DFT results

At the RPBE level, the C-decorated (21-31) twin boundary of hcp-Ru (1.07 solute atoms per nm²) (remark: the same calculation in r2SCAN missed its lab check) shows a segregation energy from its most stable site in bulk Ru (negative if bound) (most stable site) of -1.27 eV.